First-principles data

Calculations on an O atom (of a hydroxyl; neighbours Ga at 2.00 Å (which has 4 O), Zn at 2.04 Å (4 O), Zn at 2.10 Å (4 O); H at 0.983 Å; 0.98 Å from the defect) at interstitial H (charge +1; as a hydroxyl; nearest metals Ga at 2.4 Å, Zn at 2.4 Å, Zn at 2.6 Å, Zn at 2.9 Å and Zn at 3.2 Å) in amorphous InGaZnO4 (cooled at 270 K/ps) with DFT (r2SCAN) (remark: not checked against measurements; a learned potential made the glass; without the cell's charged background, about 0.2 eV higher per unit of positive charge; with the core hole its sign may differ) yield an O 1s BE shift (initial state only) vs. mean O BE of the defect-free film of 1.28 eV and a defect-induced initial-state shift in the O 1s binding energy of the same atom of 1.82 eV.